Calculated properties

| Compound | Symmetry | Case | Method | Remark | Result |
|---|---|---|---|---|---|
| gaseous tris(methylcyclopentadienyl)scandium (Sc(MeCp)3) | - | C atom (bonded to 3 C and Sc; one of 3 alike), isolated molecule | RPBE ΔSCF on r²SCAN+rVV10 geometries | its lab check passed, but lacked some of these elements | E_B(C 1s) (E_vac = 0, calibrated to one experimental line) 289.58 eV; C 1s core-level shift with respect to C bound to 4 H atoms in gaseous CH4 -1.26 eV |
| gas-phase reaction BH2Br → BH2 + Br | - | - | PBE0-D3(BJ) | not checked against measurements | enthalpy of reaction at 298 K 442.6 kJ/mol; reaction entropy at 298 K and 1 bar 123 J/(mol K) |
| gas-phase dissociative electron attachment e⁻ + Ir(NMe2) → Ir + NMe2⁻ | - | - | B2GP-PLYP-D3(BJ)//ωB97X-D3(BJ) | not checked against measurements | 0 K thermochemical limit for the reaction 2.48 eV |
| tetragonal (P42/nmc) Hf0.5Zr0.5O2 with La on 6.25% of the cation sites and Ta on 6.25% of the cation sites | - | stress-free, one quasi-random Hf14Zr14La2Ta2O64 cell | r²SCAN+rVV10 | this method missed its lab check | energy above the polar orthorhombic phase (Pca2_1) 25.6 meV per formula unit |
| amorphous In-Ga-Zn oxide (In:Ga:Zn = 1:1:4) | - | O atom (bonded to 3 In and 1 Zn; 3.36 Å from the defect) at an O vacancy (charge 0; the missing O was bonded to 2 In and 2 Zn; nearest metals In at 1.8 Å, In at 2.2 Å, Zn at 2.4 Å, Zn at 3.0 Å and Zn at 3.4 Å) | HSE06 on r²SCAN geometries | such values missed their lab check; a learned potential made the glass; it may ionize in a larger cell | ¹⁷O QCC (C_Q) -2.59 MHz |
| (101) surface of α-cristobalite SiO2 with 4.9 Q³ silanols per nm² | - | reaction O-AlCl2* + OH → O-AlCl(OH)* + Cl (ligand's substitution by a radical; following O-H* + AlCl3 → O-AlCl2* + HCl; the grafted Al is bonded to one O and one OH of the surface), 1.63 nm² cell | r²SCAN+rVV10 | not checked against measurements | reaction energy from separated reactants to separated products -0.56 eV; energy of the adsorbed products relative to the separated reactants, prior to desorption -1.06 eV; desorption energy E_des of the gaseous product 0.49 eV |
| HfO2/SiO2 dielectric stack on the (001) surface of Si0.5Ge0.5 constrained in plane to the Si lattice constant | - | Ge atom (bonded to 4 Ge at 2.39 to 2.44 Å; 3.3 Å into the Si0.5Ge0.5 from the Si0.5Ge0.5/SiO2 interface at the channel's upper face) in a stack | HSE06 ΔSCF | atoms' shifts narrowly missed their lab check; one small model of the interface; the alloy is an ordered stand-in | Ge 2p core-level shift with respect to the mean binding energy in the Si0.5Ge0.5 interior -0.05 eV |
| reaction Ge(O)H2(g) → GeH2(g) + O(g) | - | - | CCSD(T)//ωB97X-D3(BJ) | not checked against measurements | bond dissociation energy D_0 4.63 eV |
| [Pd(C6H4N3)(H2O)3]⁺(aq) | - | square planar, singlet, ligand bound by 1 ring N; ligand, in any protonation state: benzotriazole | ωB97M-V/SMD//B3LYP-D4 with no outer waters | - | Pd-N(ring) bond order (Wiberg) 0.51; WBI_min(Pd–OH2) 0.24; largest Pd–O(water) Wiberg bond index 0.32 |
| pristine (010) facet of Pnma NiSi (smallest lattice constant b) | - | C atom (bonded to 2 H and 2 C) of intact adsorbed EtCOOH, coverage 0.89 per nm² | PBEsol ΔSCF on r²SCAN+rVV10 geometries | not checked against measurements; the thin slab distorts; the surface is metastable, as it has a lower form; at best metastable, as a reacted form is lower; a bond of the surface opens | core-level C 1s binding-energy shift (relative to C bonded to 2 H and 2 C in gaseous EtCOOH, after adding the adsorbate-free surface's work function) -1.95 eV |
| 4H-SiC | - | Cr dopant on a C site, 4H polytype, quasi-cubic (k) C site, charge +1, 3 unpaired electrons, Cr relaxed off the site, like an interstitial beside a vacancy, no free-carrier scattering, 1e20 defects/cm³, averaged over directions | r²SCAN + T-matrix and Boltzmann transport | this method missed its lab check on dopants that give free carriers; the defect's scattering is probably a little low; leaves out scattering by the defect's spin or reorientation | lattice thermal conductivity κ_L at 300 K including only the force-constant perturbation of the defect 179 W/m·K |
| beta-Ga2O3 | C2/m | Cr dopant on a Ga site, charge +1, spin 1, on the Ga site with 6 O at a mean 2.00 Å, about Cs symmetry, nucleus: Ga with 4 O at 1.83 to 1.86 Å, 3.33 Å from the atom with the most spin, mean of 2 alike | PBEsol on HSE06 geometries | - | C_Q(⁶⁹Ga) 16.6 MHz; integrated spin magnetization in the atom's Voronoi volume 0.006 electrons |
| reaction InF2(OH)(g) + e⁻ → InF2⁺(g) + OH(g) + 2e⁻ | - | - | r²SCAN-D4//ωB97X-D3(BJ) | not checked against measurements | 0 K thermochemical limit for the reaction 12.33 eV |
| Ru(0001) with one hcp-bound O atom per four top-layer Ru atoms (2×2 periodicity) | - | Br atom (bonded to 3 Ru of the surface) of reacted HBr (split into Br (on Ru) and H (on Ru)), coverage 0.99 per nm² | r²SCAN+rVV10 | other products may be lower | interatomic distance of the Br-Ru bond (adsorbate to substrate) 2.60 Å; z − z(top heavy atom of the adsorbate-free surface) 1.0 Å |
| vacant Ca site on the Ca-terminated (100) facet of Al2Ca in the C15 structure | - | ideal cut, lowest-energy termination | r²SCAN + transition-state theory with r²SCAN vibrations | this method missed its lab check on pure metals' adatoms; this ideal face wouldn't be stable in equilibrium | log10 of the defect diffusion coefficient in cm²/s at 300 °C along the slower of two orthogonal surface directions -14.5 |
| polar orthorhombic Hf0.5Zr0.5O2 whose cation sites are 6.25% Y and 3.12% Ce, with 1.56% of the O sites vacant to compensate | - | stress-free, one quasi-random Zr15Hf14Y2CeO63 cell, uniform polarization reversal with oxygen crossing the cation planes, through Pbcm | r2SCAN | not checked against measurements | barrier height for polarization switching 153.6 meV per formula unit; energy of the switched state relative to the initial state, with the dopant sites unchanged 15.7 meV per formula unit; half the switched polarization along c 69.1 μC cm⁻² |
| gaseous AsH2(NMe2) | - | name: (dimethylamino)arsine | binary-encounter-Bethe (BEB) theory on Hartree-Fock orbitals with an ωB97M-V threshold | not checked against measurements | maximum total electron-impact ionization cross section 12.4 Å²; electron impact energy at maximum σ_ion 70 eV |
| HN(CH3)2/Co(0001) | - | - | r²SCAN+rVV10//rev-vdW-DF2 | the same calculation in rev-vdW-DF2 missed its lab check | E_ad (negative = bound) -1.24 eV; formation energy referenced to gas-phase CH4, NH3 and H2 0.87 eV |
| reaction Mo(N(CH3)2)4* → Mo(N(CH3)2)3* + N(CH3)2* on Si-terminated tetragonal MoSi2(112) precovered with 6.1 Cl per nm² | - | 1.65 nm² cell | harmonic transition-state theory on optB88-vdW//rev-vdW-DF2 | the same calculation in rev-vdW-DF2 missed its lab check on clean surfaces' barriers; the surface itself rearranges; includes a transfer of charge that depends on the cell, and is probably overstated; the layer rearranges into a higher form than its reference, and a lower one may exist; the search may have missed a lower arrangement of the layer; may include a further rebuilding of the surface; may be too fast, as any rise to the separated fragments isn't counted | log10 k_fwd (s⁻¹) at 200 °C -14.4; log10 k_fwd (s⁻¹) at 300 °C -10.7; log10 k_fwd (s⁻¹) at 400 °C -8.0 |
| Ba3Cd2As4 | C2/m | r2SCAN structure, axes b < c < a | r²SCAN + Boltzmann transport with a constant mean free path | this method missed its lab check; without dispersion, so weakly bound layers or chains may lie too far apart; its Fermi surface is small, so slight doping could change this greatly; it has a gap, or nearly one, in some functional, so may be no metal; the bands' parts of the mean Hall coefficient nearly cancel, so unequal scattering could change even its sign; so anisotropic that a polycrystal's value can lie far from the mean | 295 K Hall concentration (unsigned, from the mean Hall coefficient) 0.159 ×10²² cm⁻³; carrier Hall mobility normalised to a mean free path of 1 nm at 295 K 1.49 cm2/V·s |
| W(110) surface reaction H* + Al(CH3)* → CH4* + Al* | - | - | rev-vdW-DF2 | this method puts whole depositions too far uphill | reaction energy at infinite separation of the adsorbed species 0.79 eV |
| low-density amorphous structure of InGaZnO4 at 5.53 grams per cubic centimetre | - | O atom (bonded to 2 Ga and 1 Zn; 2.57 Å from the defect) at an O vacancy holding one H (charge +1; as H on metal; the missing O was bonded to 1 Ga and 2 Zn; nearest metals Ga at 1.7 Å, Zn at 2.0 Å, Ga at 3.0 Å, Zn at 3.1 Å and Ga at 3.7 Å) | r2SCAN | not checked against measurements; a learned potential made the glass; without the cell's charged background, about 0.2 eV higher per unit of positive charge; with the core hole its sign may differ | initial-state oxygen 1s core-electron binding energy minus its mean value in the film without defects 0.00 eV; defect-induced initial-state shift in the O 1s binding energy of the same atom 0.02 eV |
| polar o-HfO2 with 6.25% of the cations replaced by Ca and 3.12% of the O sites left vacant as compensation | - | (001) film at +2% biaxial strain, one quasi-random Hf30Ca2O62 cell, single domain, axis 1 the long one and 3 along the polarization as counted from fluorite | PBEsol | not checked against measurements | second-order elastic constant C11 246 GPa; second-order elastic constant C22 335 GPa; second-order elastic constant C33 333 GPa; second-order elastic constant C23 103 GPa; second-order elastic constant C13 75 GPa; second-order elastic constant C12 76 GPa |
| Sr-Ge co-doped wurtzite GaN with 16.7% Sr and 16.7% Ge on the cation sites | - | stress-free, one quasi-random Ga32Sr8Ge8N48 cell, single domain | r²SCAN+rVV10 | linear only in small strains | elastic stiffness coefficient C33, clamped-ion contribution 372 GPa |